{"compound": "AlB7N8", "space_group": "Imm2", "method": "PET-OMat-S+D3(BJ) (machine-learned potential)", "formation energy [eV per atom]": -1.1}
{"compound": "LiCaTiH6", "space_group": "F-43m", "system": "on the lattice of LiSrTiH6", "method": "PBE", "net magnetic moment [μB per atom]": 0.1}